BaMgAsF (space group P4/nmm), (100) surface, 6.5 Å film by N12-SX → E_vac − E_VBM 3.71 eV
SnCaBa(001) surface (space group Pnma), 14.3 Å thick by PBEsol+D3(BJ) → E_vac − E_VBM 1.51 eV
LaBaS₂F(100) surface (space group P4/nmm), 4.2 Å thick by r2SCAN+SOC → E_vac − E_VBM 5.48 eV
ZnTiO3 (space group Cmc21), (010) surface, 20.5 Å film by HISS → E_vac − E_VBM 7.75 eV